Compound; Space group; Theory; Energy relative to the P4/nmm phase [meV atom⁻¹]
IrB; #63; MACE-MPA-0 (machine-learned potential); -7.91